At the DFT-PBEsol level, a neutral Al vacancy defect (site 2 of 4) in Al4MoTi [Amm2] (-1% biaxial epitaxial strain on (010) (ordered-phase indexing), 36-atom simulation cell, elemental phases as reference) shows a formation energy of 1.54 eV. According to DFT-PBE, neutral B in an interstitial position in ordered W0.5Mo0.5N [P3m1] (36-atom cell, μ_i = μ_i(pure element)) (remark: doubtful) has a formation energy of 0.11 eV. At the DFT-PBEsol level, a neutral N vacancy defect (next to 1 Ga and 3 In) in ordered In0.5Ga0.5N [R3m] (28-atom cell, μ_i = μ_i(pure element)) shows a formation energy of 1.45 eV. At the r²SCAN+rVV10 level, a neutral C vacancy defect (site 1 of 2) in 4H-carborundum [P6_3mc] (C-rich limit, 32-atom supercell) (remark: doubtful: it includes the strain energy of another functional's geometry) shows a formation energy of 4.86 eV. At the MACE-MPA-0 (machine-learned potential) level, a neutral S vacancy defect (next to 3 V) in MoS4V [P-6m2] (24-atom cell, μ_i = μ_i(pure element)) (remark: doubtful: it includes the strain energy of another functional's geometry) shows a formation energy of 1.31 eV. In the lab, Al (fcc, Fm-3m) shows a vacancy formation energy of 0.68 eV (muon trapping). According to SevenNet-0 (machine-learned potential), a neutral Al vacancy in hcp Al [P63/mmc] (under -2.4% of biaxial strain in the (0001) plane, 36-atom cell, from the pure elements) has a formation energy of 0.57 eV. According to DFT (LDA), a neutral Si vacancy defect in O7ScSi2Y [C2] (33-atom cell, μ_i = μ_i(pure element)) (remark: doubtful: it includes the strain energy of another functional's geometry) has a formation energy of 14.23 eV. At the DFT (LDA) level, a neutral Ta antisite on the Mo site (site 2 of 2) in Mo2ReS8Ta [Pmm2] (24-atom cell, μ_i = μ_i(pure element)) (remark: doubtful: it includes the strain energy of another functional's geometry) shows a formation energy of -0.47 eV.